Calculated properties

Calculations on a free-standing 1.15 nm diameter [100] nanowire of Al<sub>3</sub>Hf in I4/mmm, #139 (D0_22, 24-atom repeat unit (Al<sub>18</sub>Hf<sub>6</sub>), T = 300 K, axial transport) with RPBE on rescaled r2SCAN geometries (remark: not checked against measurements; partly reconstructed from the ideal cut) yield a ballistic conductance for a Fermi level shift of -0.2 eV of 3.88 G₀, a ballistic conductance for a Fermi level shift of -0.1 eV of 4.41 G₀, a ballistic conductance for a Fermi level shift of +0.1 eV of 6.79 G₀ and a ballistic conductance for a Fermi level shift of +0.2 eV of 4.71 G₀.